Simulation summary

compound  symmetry  functional  result
Li11Na4Nb5O20  P2/c, No. 13  HSE06  calculated least direct gap 5.70 eV; energy above competing phases 11 meV/atom
Li3O5Tc  P-1, No. 2  HSE06  calculated least direct gap 2.92 eV
KCl2  C2/m  HSE06  calculated least direct gap 3.76 eV
CuNNa2  Pnma, No. 62  HSE06  calculated least direct gap 1.77 eV; density 3.38 g/cm³; energy above competing phases 59 meV/atom
Sr2HfSiO6  Fm-3m  HSE06  calculated least direct gap 5.99 eV
PdPtBr4  R-3  HSE06  calculated least direct gap 2.14 eV
InRbSe2  I-42d, No. 122  r2SCANh  calculated least direct gap 2.36 eV; density 4.36 g/cm³; energy above competing phases 50 meV/atom
Br6FrSnTl  F-43m, No. 216  HSEsol  calculated least direct gap 2.40 eV; density 5.60 g/cm³
Rb4S3Se3Si2  Cm, No. 8  r2SCAN+rVV10  calculated least direct gap 2.73 eV
AgHgSbSe3  Cmc2_1, No. 36  HSE06  calculated least direct gap 1.27 eV
elpasolite Cs2F6GaK  -  HSE06  calculated least direct gap 8.50 eV; density 4.36 g/cm³; energy above competing phases -29 meV/atom
N2ZnZr  Pna2_1, No. 33  HSE06  calculated least direct gap 4.05 eV